Calculated properties

ZrTi3S4O4 [Cm, #8]; PBEsol; average distance d_avg from O to the 3 nearest atoms: 2.094 angstrom; average distance d_avg from S to the 3 nearest atoms: 2.481 angstrom
Pt3ZnSO5 [Pm, #6]; PBE; average distance d_avg from O to the 3 nearest atoms: 2.098 angstrom; average distance d_avg from S to the 3 nearest atoms: 2.225 angstrom
HfTi3S2O6 [C2/m, #12]; PBE; average distance d_avg from O to the 3 nearest atoms: 2.043 angstrom; average distance d_avg from S to the 3 nearest atoms: 2.422 angstrom